formula; symmetry; system; functional; result
tetragonal In3MgPd4; #139; neutral magnesium-site vacancy, 32-atom simulation cell; DFT (PBEsol); average DOS within approximately ±0.4 eV of the Fermi level 0.379 states/eV per atom
SnSi6C4Ge3; P1; -; MS1; average DOS within approximately ±0.4 eV of the Fermi level 0.122 states/eV per atom
Ba3Ni2O6; I4/mmm; -; WC; "average DOS within approximately ±0.4 eV of the Fermi level 0.715 states/eV per atom; degree of spin polarisation around EF -8.48 %; highest spin moment of any atom 0.775 μB"
monoclinic NbSe2 (niobium diselenide); #8; -; r2SCAN+D3(BJ); average DOS within approximately ±0.4 eV of the Fermi level 0.713 states/eV per atom
AgCuIn4; Cccm; Li substituting for Cu, 1 in 6; r2SCAN+rVV10; average DOS within approximately ±0.4 eV of the Fermi level 0.341 states/eV per atom
trigonal MoS8TiW2; #156; -; HSE06+D3(BJ); average DOS within approximately ±0.4 eV of the Fermi level 0.091 states/eV per atom
cubic CuO6PoRa2; #225; bromine replacing polonium, substituted fraction x = 1/4; DFT (r2SCAN); average DOS within approximately ±0.4 eV of the Fermi level 0.256 states/eV per atom
monoclinic Ag2Au3CuI8; #5; -; DFT (PBEsol); "average DOS within approximately ±0.4 eV of the Fermi level 0.635 states/eV per atom; ΔH_mix relative to AgCu2I4 (I-4) and AgAu2I4 (I-4) -0.920 meV per atom"
MgZr6Sn; P-6m2; neutral Zr vacancy (site 2 of 2), 24-atom cell; DFT-LDA; average DOS within approximately ±0.4 eV of the Fermi level 1.036 states/eV per atom
RhIn4; P2/m; neutral In interstitial, 30-atom cell; hybrid DFT (HSE06); average DOS within approximately ±0.4 eV of the Fermi level 0.421 states/eV per atom
orthorhombic Ni8SbSn2; #71; neutral tin-site vacancy, 33-atom simulation cell; BEEF-vdW; average DOS within approximately ±0.4 eV of the Fermi level 0.943 states/eV per atom
orthorhombic GaMg14Sn; #38; neutral hydrogen at an interstitial site, 32-atom simulation cell; DFT (r2SCAN); average DOS within approximately ±0.4 eV of the Fermi level 0.357 states/eV per atom
monoclinic Se3TeTiZr; #6; -; optB88-vdW; average DOS within approximately ±0.4 eV of the Fermi level 0.342 states/eV per atom
Mn5Si; P-62m; -; hybrid DFT (HSE06); average DOS within approximately ±0.4 eV of the Fermi level 0.451 states/eV per atom
RhNi3Al4; P4/mmm; -; OFR2; average DOS within approximately ±0.4 eV of the Fermi level 0.419 states/eV per atom
orthorhombic As2La4O4P2Pd3Pt; #42; -; DFT (PBEsol); "average DOS within approximately ±0.4 eV of the Fermi level 0.402 states/eV per atom; ΔH_mix relative to La2Pd2PAsO2 (P4mm) and La2Pt2PAsO2 (P4mm) -5.443 meV per atom"
Mg2NiIn8; P4/mmm; neutral Mg vacancy, 33-atom cell; HSE12; average DOS within approximately ±0.4 eV of the Fermi level 0.331 states/eV per atom
rhombohedral GaGeSb; #166; neutral hydrogen at an interstitial site, 24-atom simulation cell; r2SCAN+SOC; average DOS within approximately ±0.4 eV of the Fermi level 0.168 states/eV per atom
Hf4Se7Te; P3m1; neutral Te interstitial, 36-atom cell; rVV10; average DOS within approximately ±0.4 eV of the Fermi level 0.211 states/eV per atom
monoclinic CoFe2Ni2Pt5; #10; -; DFT (PBEsol); "average DOS within approximately ±0.4 eV of the Fermi level 1.146 states/eV per atom; degree of spin polarisation around EF -42.32 %; highest spin moment of any atom 2.945 μB"
Sr4Mg3; Cmmm; Cu substituting for Mg, 1 in 12; HSE12; average DOS within approximately ±0.4 eV of the Fermi level 0.788 states/eV per atom
monoclinic Ge2HfNbNi; #12; -; r2SCAN+rVV10; average DOS within approximately ±0.4 eV of the Fermi level 0.472 states/eV per atom
Y3ZrRh4; P4/mmm; -; DFT (r2SCAN); average DOS within approximately ±0.4 eV of the Fermi level 0.550 states/eV per atom
orthorhombic Ir5Ti6; #65; neutral native iridium interstitial, 33-atom simulation cell; r2SCAN+SOC; average DOS within approximately ±0.4 eV of the Fermi level 0.775 states/eV per atom
orthorhombic Hf2N3Sr; #71; -; rev-vdW-DF2; average DOS within approximately ±0.4 eV of the Fermi level 0.253 states/eV per atom
trigonal CN6Nb4Ta3; #156; -; WC; average DOS within approximately ±0.4 eV of the Fermi level 0.273 states/eV per atom
cubic ErPd3S4; #223; neutral native palladium interstitial, 32-atom simulation cell; DFT (PBEsol); "average DOS within approximately ±0.4 eV of the Fermi level 0.744 states/eV per atom; degree of spin polarisation around EF -68.03 %; total magnetization of the cell 10.09 μB; highest spin moment of any atom 2.534 μB"
4Hb-tantalum disulfide; #194; -; r2SCAN+D3(BJ); average DOS within approximately ±0.4 eV of the Fermi level 0.503 states/eV per atom
cubic AlCoIrTi; #216; manganese replacing iridium, substituted fraction x = 1/8; DFT (PBEsol); "average DOS within approximately ±0.4 eV of the Fermi level 0.491 states/eV per atom; degree of spin polarisation around EF 41.14 %; total magnetization of the cell 5.972 μB; highest spin moment of any atom 0.816 μB"
Pb2ZrNbO6; R3m; Au substituting for Pb (site 1 of 2), 1 in 8; DFT (r2SCAN); average DOS within approximately ±0.4 eV of the Fermi level 0.273 states/eV per atom
SnGe; R3m; -; r2SCAN+SOC; average DOS within approximately ±0.4 eV of the Fermi level 0.045 states/eV per atom
trigonal HfPTi; #157; zirconium replacing hafnium, substituted fraction x = 1/9; v2-sregTM; average DOS within approximately ±0.4 eV of the Fermi level 0.817 states/eV per atom